Q: What does HSE give for polar LiOsO3?
A: The largest atomic moment is 1.23 μB and the magnetisation is 0.00 T.